First-principles data

Calculations on TbMo2Fe10 in Immm with r2SCAN meta-GGA yield a cell volume per atom of 13.7 Å3/atom.